First-principles data

When Mg<sub>3</sub>Y<sub>2</sub>Zn<sub>2</sub> (C2/m, No. 12) is calculated with r²SCAN, the width of the photon-energy range with hyperbolic dispersion is 0.00 eV and the mean imaginary dielectric constant ε₂ due to interband transitions at wavelengths of 800 to 2500 nm is 44.
We ran r2SCAN shifted to the HSE06 gap on Cs<sub>2</sub>K<sub>4</sub>Mg<sub>2</sub>O<sub>5</sub> (C2/m, No. 12) and found that its long-wavelength refractive index is 1.72, its ion-clamped dielectric constant is 2.96, its refractive index n (λ = 589 nm) is 1.77, its static electronic birefringence is 0.051, its optical anisotropy Δn (589 nm) is 0.057 and its Abbe number V<sub>d</sub> is 20.
We ran r²SCAN on Sr2Mg3Au4Al (P-4m2) and found that its volume per atom is 23 A^3/atom.
We ran r2SCAN+U on Bi<sub>11</sub>Co<sub>2</sub>O<sub>20</sub> (P1, No. 1) and found that its hole effective mass along a direction 8° from [10−1] is 1.1 m0, its hole effective mass along a direction 7° from [1−11] is 1.8 m0 and its hole effective mass along a direction 15° from [111] is 3.0 m0.
When tolbachite (copper(II) chloride) is calculated with r2SCAN+rVV10, the band gap pressure coefficient is -58.0 meV/GPa, the theoretical change in band gap per unit volumetric strain is 1.03 eV, the theoretical volume deformation potential of the minimum direct band gap is 0.85 eV, the log-log slope of magnetic moment versus volume is 0.09 and the bulk modulus is 17.8 GPa.
When Co<sub>3</sub>Mg<sub>3</sub>Si<sub>8</sub> (F-43m, No. 216) is calculated with r²SCAN, the cobalt electric field gradient (V<sub>zz</sub>) is 2.38 ×10²¹ V/m², the η<sub>Q</sub>(Co) is 0.02, the magnitude of e²qQ/h at the Co site is 24.2 MHz and the position of the highest-frequency peak in the cobalt NQR spectrum is 5.19 MHz.
When C<sub>6</sub>H<sub>13</sub>NO<sub>4</sub> (P2/c, No. 13) is calculated with HSE06, the theoretical minimum direct band gap is 5.07 eV and the bandgap calculated with spin–orbit coupling (SOC) is 4.96 eV.
We ran r2SCAN+rVV10 on Ag(C<sub>4</sub>H<sub>4</sub>N<sub>2</sub>)(NO<sub>2</sub>) (C2/c, No. 15) and found that its electron occupation of the 4d subshell per silver atom is 9.8, its Ag 4d-band center vs. VBM (occupied states) is -2.09 eV, its electron occupation of the 2p subshell per carbon atom is 2.4, its C 2p-band center vs. VBM (occupied states) is -5.79 eV, its electron occupation of the 2p subshell per oxygen atom is 4.5 and its O 2p-band center vs. VBM (occupied states) is -4.01 eV.
When AgCdCuSe<sub>4</sub>Sn (I-4, No. 82) is calculated with r2SCAN+rVV10, the silver electric field gradient (V<sub>zz</sub>) is -3.47 ×10²¹ V/m², the η<sub>Q</sub>(Ag) is 0.00, the copper electric field gradient (V<sub>zz</sub>) is 2.42 ×10²¹ V/m², the η<sub>Q</sub>(Cu) is 0.00, the magnitude of e²qQ/h at the Cu site is 12.9 MHz and the position of the highest-frequency peak in the copper NQR spectrum is 6.44 MHz.
When F<sub>8</sub>Gd<sub>2</sub>LiNa (Cmcm, No. 63) is calculated with r²SCAN, the net magnetization is 0.0 μB/atom.
We ran r2SCAN+rVV10 on CuNb<sub>2</sub>S<sub>4</sub> (P3m1, No. 156) and found that its maximum ρλ over the transport axes is 796 ×10⁻¹⁶ Ω m² and its current spin polarisation P is -3 %.
When CuRh<sub>2</sub>Zr<sub>3</sub> (P4/mmm, No. 123) is calculated with r²SCAN, the volume-normalised absorption cross-section of a small spherical particle in water over 400–700 nm is 21 μm²/μm³ and the volume-normalised absorption cross-section of a small spherical particle in water over 700–1350 nm is 4.3 μm²/μm³.